RuTi in Pm-3m, vacancy-mediated migration of Cu, substitutional on the Ti site, paired with V_Ti / optB86b-vdW on r2SCAN geometries (remark: the same calculation in r2SCAN missed its lab check; may not be converged with the cell's size; an upper bound) / activation energy of diffusion at a fixed vacancy concentration: 3.10 eV
transition state of the gas-phase ligand exchange Rh(CH2CHCHCH2)Cp + Al(CH3)3 → Rh(CH2CHCHCH2)(CH3) + Al(CH3)2Cp, S = 0 pathway, step 1 of 2 / ωB97X-D3(BJ) / unsigned imaginary frequency νi: 122 cm⁻¹ / q_Hirshfeld (first reactant fragment): 0.27 e
gold in Fm-3m, substitutional Se on the Au site at the (111) intrinsic stacking fault / r2SCAN (VASP) (remark: this method missed its lab check) / change in fault energy per 1% of sites, estimated for a dilute random solid solution: -6.2 mJ/m²
brookite TiO2 with 1 Ge for Ti in 16 formula units, stress-free / r2SCAN+rVV10 (remark: this method missed its lab check; these methods wrongly put other TiO2 phases below rutile; the brookite cell's phonons weren't tested) / relative phase energy E − E(rutile): -5.1 meV per formula unit
O vacancy in amorphous In–Ga–Zn–O with a cation ratio In:Ga:Zn of 10:1:1, number of atoms: 177, sample index: 3 / HSE06 (relaxed in HSE06) (remark: a learned potential made the glass; not checked against measurements; corrected for the glass's own relaxation) / long-range migration enthalpy Em from the ground-state site, q = +2: 1.40 eV
gas-phase dissociative ionization e⁻ + Si(tBu)Cl2 → SiCl2 + tBu⁺ + 2 e⁻ / PBE0-D3(BJ)//ωB97X-D3(BJ) (remark: not checked against measurements) / thermodynamic threshold (T = 0 K): 8.49 eV
polar o-HfO2 with 6.25% of the cations replaced by Ti, epitaxially strained to the (001) plane of the polar phase at -1% biaxial strain, in its own lowest-energy orientation, single Hf30Ti2O64 SQS / r2SCAN (remark: not checked against measurements) / shortest pseudocubic lattice parameter: 4.961 angstrom / pseudocubic lattice parameter bpc, with apc ≤ bpc ≤ cpc: 5.075 angstrom / longest cell edge in the pseudocubic setting: 5.190 angstrom
H_i in a-In-Ga-O (In:Ga = 2:1), average of 3 sites, each surrounded by 1 In + 1 Ga / HSE06 (remark: a learned potential made the glass; not checked against measurements; in r2SCAN it would probably ionise first at some sites; a larger cell would probably lower r2SCAN's barrier at most sites) / ΔE‡ of the lowest-barrier hop from H on metal to hydroxyl, defect charge -1: 1.33 eV
gas-phase reaction Hdmap → CH3CHCHN(CH3)CH3 + H2O, Hdmap: 1-dimethylamino-2-propanol / CCSD(T)//PBE0-D3(BJ) (remark: not checked against measurements) / enthalpy of reaction at 298 K: 39.8 kJ/mol
one Mo atom on free-standing monolayer 1H-TaS2 with one Ta vacancy / rev-vdW-DF2 (remark: not checked against measurements; the atom falls into the opening, which then holds it; a hop in from further out wasn't calculated; leaving the opening costs more) / Eb for penetration through the sheet, from the landing site: 0.00 eV
isolated neutral Li–Ar diatomic system, lowest-energy electronic solution found, vs. two non-interacting atoms / scalar-relativistic MP2 (remark: not checked against measurements) / interatomic potential energy U(r) at r = 1.2 Å: 12.03 eV / interatomic potential energy U(r) at r = 1.3 Å: 8.050 eV / interatomic potential energy U(r) at r = 1.4 Å: 5.363 eV / interatomic potential energy U(r) at r = 1.5 Å: 3.569 eV / interatomic potential energy U(r) at r = 1.6 Å: 2.381 eV / interatomic potential energy U(r) at r = 1.8 Å: 1.091 eV
tetragonal (P42/nmc) ZrO2 with La on 6.25% of the cation sites and Nb on 6.25% of the cation sites, stress-free, one quasi-random Zr28La2Nb2O64 cell / r2SCAN (remark: not checked against measurements) / computed bandgap energy (counting any defect levels): 3.73 eV
a-InGaZnO4 at a low density of 5.24 g/cm³, Ga atom (neighbours O at 1.81, 1.85, 1.86 and 1.87 Å; nearest metal Zn at 2.99 Å; 2.36 Å from the defect) at interstitial H (charge +1; as a hydroxyl; nearest metals Ga at 2.4 Å, Zn at 2.4 Å, In at 3.1 Å, Ga at 3.3 Å and Ga at 3.3 Å) / LAK ΔSCF on r2SCAN geometries (remark: not checked against measurements; a learned potential made the glass; without the cell's charged background, about 0.2 eV higher per unit of positive charge) / Ga 2p binding energy relative to the average for gallium in the defect-free film: -0.04 eV
uncovered (0001) face of ruthenium, surface Ru atom (bonded to 9 Ru, and to W of the adsorbate; level with the adsorbate-free surface's top heavy atom) beside reacted W(NtBu)2(NMe2)2 (split into C10H24N3W (on Ru) and C2H6N (on Ru)), surface concentration Γ = 0.63 nm⁻² / PBEsol ΔSCF on r2SCAN+rVV10 geometries (remark: its lab check passed, but had no case like this; other products may be lower) / Ru 3d5/2 binding energy (referenced to the Fermi level, calibrated to one measured line): 279.67 eV / binding energy offset of the ruthenium 3d5/2 photoemission peak from the substrate's own peak: -0.32 eV
pseudomorphic Ni on W(100) / PBEsol (remark: the same calculation in r2SCAN+rVV10 missed its lab check on wetting) / energy per atom to add ML 1, referenced to strain-free bulk metal (negative if wetting): -0.81 eV / per-atom energy of added monolayer 2 with the unstrained bulk metal as zero: -0.14 eV / per-atom energy of added monolayer 3 with the unstrained bulk metal as zero: 0.49 eV / change in surface free energy from the first ML at 0 K, with the metal chemical potential set to the bulk metal: -1.30 J m⁻² / −E_ads per atom for the first monolayer, relative to free atoms (positive = bound): 6.27 eV / energy per film atom to move the first monolayer from on top of the substrate to just below its top layer: 1.15 eV
Mo-substituted SnO2 (P42/mnm, 2.08% of the Sn sublattice, dopant concentration 5.7×10²⁰ cm⁻³), periodic dopants in charge state q = 0, undoped lattice parameters from r2SCAN, w/o SOC / LAK on r2SCAN geometries (remark: the same calculation in HSE06 missed its lab check; other states lie between the host-like edges) / computed dopant-induced band-gap change ΔEg between host-derived band edges: 0.068 eV
single Hf atom on freestanding pristine monolayer InSe / RPBE on r2SCAN+rVV10 geometries (remark: the same calculation in r2SCAN+rVV10 missed its lab check; the atom pulls one of the sheet's from its place) / energy of the transition state for crossing the sheet, with the free atom as zero: -2.90 eV
alpha-aluminium oxide, Ga dopant on an Al site (Ga_Al), charge -1, spin 1/2, about C3 symmetry, nucleus: O with 4 Al at 1.86 to 1.99 Å, 3.2 Å from the atom with the most spin, mean of 3 alike / r2SCAN on HSE06 geometries (remark: this charge is never the stable one; in a test radical the isotropic part was over 25% off the all-electron value) / ¹⁷O hyperfine coupling (Axx + Ayy + Azz)/3: -8.70 MHz / anisotropic part b of the ¹⁷O hyperfine interaction (A∥ = a_iso + 2b): -0.67 MHz
gas-phase reaction [MgF2]2 → 2 MgF2 / CCSD(T)//PBE0-D3(BJ) (remark: not checked against measurements) / dissociation enthalpy ΔH at 298 K: 253.3 kJ/mol
W(110) with 3.5 Br per nm² on its terrace, etch step *WBr2 + *Br → WBr3(g) (the W is an adatom, and takes Br from the terrace), 1.13 nm² cell / r2SCAN+rVV10 (remark: not checked against measurements) / forward activation energy: 1.19 eV / reverse activation energy from the adsorbed products: 0.26 eV
gaseous NbF, name: niobium monofluoride / ωB97M-V//ωB97X-D3(BJ) (remark: a ground state's spin is unsure) / energy of the relaxed anion relative to the anion at the neutral geometry: -0.01 eV
breaking of the silicon-silicon bond in Si(OH)F2-SiH3 (a molecular model of silicon) by HF under aqueous conditions, with 3 extra explicit water molecules and 1 M etchant, via an associative route / r2SCAN-D4/SMD//B3LYP-D4 (remark: this method missed its lab check; the change with temperature is unreliable) / log10(k_Eyring/s⁻¹) per bond at 80 °C with 1 mol/L etchant: -1.5
β-trisilicon tetranitride, Zn dopant on a Si site (Zn_Si), charge 0, spin 1, about Cs symmetry, nucleus: Si with 4 N at 1.72 to 1.73 Å, 4.1 Å from the atom with the most spin, mean of 2 alike / r2SCAN on HSE06 geometries / Voronoi atomic spin population ρ: -0.004 electrons
the aqueous cleavage of the Si-N bond of Si(CH3)(OH)2-NHSiH3 (a cluster model of SiCN) by acid hydrolysis with H3O⁺, 3 further explicit waters, etchant at 1 mol/L, associative path / ωB97M-V/SMD//B3LYP-D4 (remark: this method missed its lab check; ωB97M-V's Si-N barriers are far below those from measured etch rates) / ΔG‡(25 °C, largest rise from reactants or any earlier minimum): 40.7 kJ/mol / log10(k_Eyring/s⁻¹) per bond at 25 °C with 1 mol/L etchant: 5.7 / Eyring log(k2/M⁻¹ s⁻¹) per bond at 25 °C and infinite dilution: 5.7